Computed values

formula & space group & system & functional & mean surface energy [J/m²] & mean tensile surface stress averaged over directions [N/m] \\
\hline
tetragonal AgBiCr₂O₈(112) surface & I4̄ & outermost layer O, subsurface O, O and O and, on the other side, outermost layer O, subsurface O and O & r2SCAN meta-GGA & 0.33 & 0.1 \\